Calculated properties

crystal  space group  theory  result  observed
uranic oxide (UO₃)  Pm3̄m  r2SCAN+rVV10  mass per unit volume 6.73 g cm⁻³; ΔE vs. competing phases 39 meV/atom; cohesive energy of the solid 6.84 eV atom⁻¹  density 6.7 g/cm³ (δ, cubic)
Na-Li-Hg-Bi compound Na₂Li₃Hg₂Bi₅  I4mm  r2SCAN+rVV10  hyperbolic window width ΔE 0.17 eV; chroma √(a*² + b*²) 4; L* colour parameter 87; a* 2; CIE b* -3; plasma energy (minimum over polarisation directions) 1.28 eV  -